Calculations on Ni₄P₃Y (P4/mmm) with r2SCAN meta-GGA yield a formation energy of -0.86 eV/atom.

With r2SCAN+rVV10, we obtain for BiRh₂Te₃ (P-3m1) a formation energy of -0.40 eV/atom.

With r2SCAN meta-GGA, we obtain for Co₅InSe₈ (C2/m) a formation energy of -0.30 eV/atom.

Calculations on C₆H₂Cl₃I (P2₁/c) with r2SCAN+rVV10 yield a formation energy of -0.01 eV/atom.